We ran PBEsol on layered hexagonal phase of GaN with a lanthanum cation fraction of 16.7%, constrained to stay flat (lattice-matched in plane to wurtzite (0001), biaxially strained by +1%, one SQS supercell (Ga40La8N48)) (remark: not checked against measurements) and found that its total energy relative to the wurtzite-structure film is 396.6 meV per formula unit.
When F at the bcc Mo Σ11 (332)[1-10] symmetric tilt boundary (replacing molybdenum 1.4 Å from the grain-boundary plane, one solute atom for every 0.93 nm²) is calculated with r2SCAN (remark: this method missed its lab check), the solute segregation energy, referenced to a substitutional site in bulk Mo (negative values favour segregation) is -1.47 eV.